SiO2 on Si(001) (model 3), Si atom (bonded to 3 O at 1.62 to 1.64 Å and 1 Si at 2.43 Å; 5.8 Å from the defect's centre; 1.4 Å into the amorphous SiO2 from the interface) at a regular Si-Si bond with added H (charge +1; 1.1 Å into the Si from the interface) in a stack by r²SCAN ΔSCF on HSE06 geometries (remark: atoms' shifts narrowly missed their lab check; one small model of the interface; the named bond stays whole, and another breaks; the frozen core made Si's shifts 12% too large in test molecules; includes this model's interface dipole) → binding-energy shift of the Si 2p photoemission line from its mean position in the defect-free Si interior 3.37 eV